Simulation summary

gaseous TiCl3(NSi2H6)⁺ (doublet, cation of: trichloro(disilylamido)titanium) was studied in ωB97X-D3(BJ) (remark: the ion is at best metastable), where its Ti-Cl distance (center to ligand) equals 2.132 Å, its Ti-N distance equals 1.999 Å, its smallest Cl-Ti-Cl angle equals 114 degrees, its largest Cl-Ti-Cl angle equals 115 degrees, its smallest Cl-Ti-N angle equals 103 degrees and its largest Cl-Ti-N angle equals 106 degrees.
the gas-phase reaction TiCl4 + C6H5OH → Ti(OC6H5)Cl3 + HCl (second reactant: a molecular model of a phenolic hydroxyl; surface modeled: an oxidised carbon mask, or a resist) was studied in ωB97X-D3(BJ), where its Ti-Cl distance (reacting bond in the first reactant) equals 2.16 Å, its Ti-Cl Mayer bond order (reacting bond in the first reactant) equals 1.20, its Hirshfeld charge on the Ti in the first reactant equals 0.42 e, its H-O distance (reacting bond in the second reactant) equals 0.96 Å and its H-O Mayer bond order (reacting bond in the second reactant) equals 0.96.
the gas-phase ligand-exchange reaction TiCl₄ + BH₃ → TiHCl₃ + BH₂Cl was studied in ωB97X-D3(BJ), where its Ti-Cl distance (reacting bond in the first reactant) equals 2.16 Å, its Ti-Cl Mayer bond order (reacting bond in the first reactant) equals 1.20, its Hirshfeld charge on the Ti in the first reactant equals 0.42 e, its B-H distance (reacting bond in the second reactant) equals 1.20 Å, its B-H Mayer bond order (reacting bond in the second reactant) equals 0.98 and its Hirshfeld charge on the B in the second reactant equals 0.18 e.
gaseous TiCl(NH2)3⁻ (doublet, anion of: triamidochlorotitanium) was studied in ωB97X-D3(BJ), where its Ti-Cl distance equals 2.388 Å, its shortest Ti-N distance (center to ligand) equals 1.968 Å, its longest Ti-N distance (center to ligand) equals 1.980 Å, its smallest Cl-Ti-N angle equals 106 degrees, its largest Cl-Ti-N angle equals 115 degrees and its smallest N-Ti-N angle equals 107 degrees.
gaseous TiCl3(OPh) was studied in PBE0-D3(BJ), where its Ti-Cl distance (centre to ligand) equals 2.184 Å, its Ti-O distance (centre to ligand) equals 1.736 Å, its intrinsic atomic orbital charge on the central Ti equals 1.27 e and its Bader charge on the central Ti equals 2.14 e.
Within ωB97X-D3(BJ), the pre-reaction complex of the gas-phase protolysis TiCl₄ + CH₃CH(CH₃)OH → Ti(CH₃CH(CH₃)O)Cl₃ + HCl (singlet state) is found to have a Ti-Cl distance (bond that the reaction breaks) of 2.22 Å, a Ti-Cl Mayer bond order (bond that the reaction breaks) of 1.05, a H-O distance (bond that the reaction breaks) of 0.97 Å, a H-O Mayer bond order (bond that the reaction breaks) of 0.94, a Ti-O distance (bond that the reaction forms) of 2.18 Å and a Ti-O Mayer bond order (bond that the reaction forms) of 0.30.
Within PBE0-D3(BJ), gaseous TiCl(OiPr)3 is found to have a Ti-Cl distance (centre to ligand) of 2.245 Å, a Ti-O distance (centre to ligand) of 1.771 Å, an intrinsic atomic orbital charge on the central Ti of 1.41 e and a Bader charge on the central Ti of 2.26 e.
Within ωB97X-D3(BJ), gaseous TiCl3(OEt) (name: trichloro(ethoxo)titanium) is found to have a Ti-Cl distance (center to ligand) of 2.187 Å, a Ti-O distance of 1.713 Å, a smallest Cl-Ti-Cl angle of 110 degrees, a largest Cl-Ti-Cl angle of 111 degrees, a smallest Cl-Ti-O angle of 108 degrees and a largest Cl-Ti-O angle of 109 degrees.
Within ωB97X-D3(BJ), the gas-phase abstraction TiCpCl3 + H → TiCpCl2 + HCl is found to have a Ti-Cl distance (reacting bond in the first reactant) of 2.21 Å, a Ti-Cl Mayer bond order (reacting bond in the first reactant) of 1.14 and a Hirshfeld charge on the Ti in the first reactant of 0.35 e.
Within ωB97X-D3(BJ), the gas-phase ligand-exchange reaction TiCl₄ + AlH₃ → TiHCl₃ + AlH₂Cl is found to have a Ti-Cl distance (reacting bond in the first reactant) of 2.16 Å, a Ti-Cl Mayer bond order (reacting bond in the first reactant) of 1.20, a Hirshfeld charge on the Ti in the first reactant of 0.42 e, a Al-H distance (reacting bond in the second reactant) of 1.59 Å, a Al-H Mayer bond order (reacting bond in the second reactant) of 0.95 and a Hirshfeld charge on the Al in the second reactant of 0.49 e.
gaseous TiCl3 was studied in PBE0-D3(BJ), where its Ti-Cl distance (centre to ligand) equals 2.190 Å, its intrinsic atomic orbital charge on the central Ti equals 1.18 e and its Bader charge on the central Ti equals 1.81 e.
Within ωB97X-D3(BJ), a ligand-transfer intermediate in the gas-phase reaction TiCl₄ + AlH₃ → TiHCl₃ + AlH₂Cl (singlet state, after bond formation but before bond cleavage) is found to have a Ti-Cl distance (bond that the reaction breaks) of 2.37 Å, a Ti-Cl Mayer bond order (bond that the reaction breaks) of 0.69, a Al-H distance (bond that the reaction breaks) of 1.67 Å, a Al-H Mayer bond order (bond that the reaction breaks) of 0.46, a Ti-H distance (bond that the reaction forms) of 1.85 Å and a Ti-H Mayer bond order (bond that the reaction forms) of 0.48.